Simulation summary

With harmonic transition-state theory on rev-vdW-DF2, we obtain for the reaction MoO(Cp)* → Mo(Cp)* + O* on Mo(321) (remark: this method missed its lab check on barriers) a log10 of the rate constant of the forward reaction in s⁻¹ at 200 °C of 8.6, a log10 of the rate constant of the forward reaction in s⁻¹ at 300 °C of 9.3, a log10 of the rate constant of the forward reaction in s⁻¹ at 400 °C of 9.9 and a log10 of the backward rate constant in site⁻¹ s⁻¹ at 300 °C and unit coverages of 9.1.
Calculations on the Langmuir–Hinshelwood reaction between Al(N(CH₃)₂)2* and RhCl(CO)₂* yielding Al(N(CH₃)₂)2Cl* and Rh(CO)₂* on the Al/Rh-terminated RhAl(110) slab with harmonic transition-state theory on optB88-vdW//rev-vdW-DF2 (remark: the same calculation in rev-vdW-DF2 missed its lab check on barriers) yield a log10 of the forward rate constant in s⁻¹ at 200 °C, per site at unit coverages of 13.0, a log10 of the forward rate constant in s⁻¹ at 300 °C, per site at unit coverages of 13.1, a log10 of the forward rate constant in s⁻¹ at 400 °C, per site at unit coverages of 13.1 and a log10 of the backward rate constant in site⁻¹ s⁻¹ at 300 °C and unit coverages of 4.2.
Calculations on the reaction SiHF2* → SiHF* + F* on Si/Ti-terminated C54-TiSi2(131) (axes a < b < c) with harmonic transition-state theory on r2SCAN+rVV10//rev-vdW-DF2 (remark: the same calculation in rev-vdW-DF2 missed its lab check on barriers) yield a log10 of the rate constant of the forward reaction in s⁻¹ at 200 °C of 10.9, a log10 of the rate constant of the forward reaction in s⁻¹ at 300 °C of 11.3, a log10 of the rate constant of the forward reaction in s⁻¹ at 400 °C of 11.5 and a log10 of the backward rate constant in site⁻¹ s⁻¹ at 300 °C and unit coverages of 7.7.
With harmonic transition-state theory on optB88-vdW//rev-vdW-DF2, we obtain for the surface reaction SiCl₃N(CH₃)₂* → SiCl₂N(CH₃)₂* + Cl* on the Ni-terminated δ-Ni₂Si(100) surface (axes b < a < c) (remark: the same calculation in rev-vdW-DF2 missed its lab check on barriers) a log10 of the rate constant of the forward reaction in s⁻¹ at 200 °C of 8.4, a log10 of the rate constant of the forward reaction in s⁻¹ at 300 °C of 9.1, a log10 of the rate constant of the forward reaction in s⁻¹ at 400 °C of 9.6, a log10 of the backward rate constant in site⁻¹ s⁻¹ at 300 °C and unit coverages of 0.4 and a log10 of the fraction of gas-phase collisions with the surface that lead to reaction at 300 °C of 0.0.